First-principles data

Compound & Space group & Functional & Volume per atom [A^3/atom] \\
\hline
triclinic La$_{4}$Ti$_{5}$Te$_{3}$O$_{24}$ & P1, no. 1 & r2SCANh & 13.3 \\